Computed values

According to r2SCAN+rVV10 shifted to the HSE06 gap, RbAs4O6F (P6/mmm, hexagonal) has an onset of direct absorption at 1 per μm of 4.83 eV, a calculated onset above band gap of 0.18 eV, an onset of direct absorption at 10 per μm of 4.85 eV, a direct absorption at 589 nm of 0.00 per μm and an efficiency of an ideal solar cell 0.5 μm thick by direct absorption of 0.0 %.

According to r2SCAN shifted to the HSE06 gap, Sr2Fe3O3Se2 (Pbam, orthorhombic) has an onset of direct absorption at 1 per μm of 3.23 eV, a calculated onset above band gap of 0.01 eV, an onset of direct absorption at 10 per μm of 3.29 eV, a direct absorption at 589 nm of 0.00 per μm and an efficiency of an ideal solar cell 0.5 μm thick by direct absorption of 2.7 %.

At the r2SCAN+rVV10 shifted to the HSE06 gap level, Cs4PbCl6 (R-3c) shows an onset of direct absorption at 1 per μm of 5.26 eV, a calculated onset above band gap of 0.08 eV, an onset of direct absorption at 10 per μm of 5.46 eV, a direct absorption at 589 nm of 0.00 per μm and an efficiency of an ideal solar cell 0.5 μm thick by direct absorption of 0.0 %.

According to r2SCAN shifted to the HSE06 gap, K3Sn(HF2)F6 (C2/c) has an onset of direct absorption at 1 per μm of 8.24 eV, a calculated onset above band gap of 0.43 eV, an onset of direct absorption at 10 per μm of 8.80 eV, a direct absorption at 589 nm of 0.00 per μm and an efficiency of an ideal solar cell 0.5 μm thick by direct absorption of 0.0 %.

At the r2SCAN shifted to the HSE06 gap level, KLiO (Cmce) shows an onset of direct absorption at 1 per μm of 4.17 eV, a calculated onset above band gap of 0.04 eV, an onset of direct absorption at 10 per μm of 5.35 eV, a direct absorption at 589 nm of 0.00 per μm and an efficiency of an ideal solar cell 0.5 μm thick by direct absorption of 0.0 %.

At the r2SCAN+rVV10 shifted to the HSE06 gap level, C4H6O6 (P21, monoclinic) shows an onset of direct absorption at 1 per μm of 6.12 eV, a calculated onset above band gap of 0.02 eV, an onset of direct absorption at 10 per μm of 6.35 eV, a direct absorption at 589 nm of 0.00 per μm and an efficiency of an ideal solar cell 0.5 μm thick by direct absorption of 0.0 %.

According to r2SCAN+rVV10 shifted to the HSE06 gap, C6H4N2O7 (P21, monoclinic) has an onset of direct absorption at 1 per μm of 3.10 eV, a calculated onset above band gap of 0.01 eV, an onset of direct absorption at 10 per μm of 3.11 eV, a direct absorption at 589 nm of 0.00 per μm and an efficiency of an ideal solar cell 0.5 μm thick by direct absorption of 3.5 %.

At the r2SCAN+rVV10 shifted to the HSE06 gap level, C7H6ClN5 (P21/c) shows an onset of direct absorption at 1 per μm of 4.73 eV, a calculated onset above band gap of 0.04 eV, an onset of direct absorption at 10 per μm of 4.80 eV, a direct absorption at 589 nm of 0.00 per μm and an efficiency of an ideal solar cell 0.5 μm thick by direct absorption of 0.0 %.

According to r2SCAN+rVV10 shifted to the HSE06 gap, Mg3CdTe4 (P-4m2) has an onset of direct absorption at 1 per μm of 2.81 eV, a calculated onset above band gap of 0.04 eV, an onset of direct absorption at 10 per μm of 3.55 eV, a direct absorption at 589 nm of 0.00 per μm and an efficiency of an ideal solar cell 0.5 μm thick by direct absorption of 6.8 %.

According to r2SCAN+rVV10 shifted to the HSE06 gap, C8H8HgN4S2 (Fdd2, orthorhombic) has an onset of direct absorption at 1 per μm of 4.06 eV, a calculated onset above band gap of 0.21 eV, an onset of direct absorption at 10 per μm of 4.66 eV, a direct absorption at 589 nm of 0.00 per μm and an efficiency of an ideal solar cell 0.5 μm thick by direct absorption of 0.0 %.

At the r2SCAN+rVV10 shifted to the HSE06 gap level, C10H10N4O2 (C2/c) shows an onset of direct absorption at 1 per μm of 3.78 eV, a calculated onset above band gap of 0.03 eV, an onset of direct absorption at 10 per μm of 3.78 eV, a direct absorption at 589 nm of 0.00 per μm and an efficiency of an ideal solar cell 0.5 μm thick by direct absorption of 0.3 %.

At the r2SCAN+U shifted to the HSE06 gap level, CoTiTaO6 (P42nm) shows an onset of direct absorption at 1 per μm of 3.32 eV, a calculated onset above band gap of 0.53 eV, an onset of direct absorption at 10 per μm of 3.93 eV, a direct absorption at 589 nm of 0.00 per μm and an efficiency of an ideal solar cell 0.5 μm thick by direct absorption of 1.9 %.

According to r2SCAN+rVV10 shifted to the HSE06 gap, C12H12CuN2O6 (Cc, monoclinic) has an onset of direct absorption at 1 per μm of 4.89 eV, a calculated onset above band gap of 0.77 eV, an onset of direct absorption at 10 per μm of 6.03 eV, a direct absorption at 589 nm of 0.00 per μm and an efficiency of an ideal solar cell 0.5 μm thick by direct absorption of 0.0 %.

According to r2SCAN+rVV10 shifted to the HSE06 gap, C12H18BrN4O3Re (P-1, triclinic) has an onset of direct absorption at 1 per μm of 4.86 eV, a calculated onset above band gap of 0.02 eV, an onset of direct absorption at 10 per μm of 4.89 eV, a direct absorption at 589 nm of 0.00 per μm and an efficiency of an ideal solar cell 0.5 μm thick by direct absorption of 0.0 %.

According to r2SCAN shifted to the HSE06 gap, PbFCl-type PrOCl (P4/nmm) (remark: 4f levels left out) has an onset of direct absorption at 1 per μm of 6.64 eV, a calculated onset above band gap of 0.65 eV, an onset of direct absorption at 10 per μm of 6.86 eV, a direct absorption at 589 nm of 0.00 per μm and an efficiency of an ideal solar cell 0.5 μm thick by direct absorption of 0.0 %.

According to r2SCAN shifted to the HSE06 gap, KCu4MgV3O13 (P21/m, monoclinic) has an onset of direct absorption at 1 per μm of 3.37 eV, a calculated onset above band gap of 0.09 eV, an onset of direct absorption at 10 per μm of 3.75 eV, a direct absorption at 589 nm of 0.00 per μm and an efficiency of an ideal solar cell 0.5 μm thick by direct absorption of 1.9 %.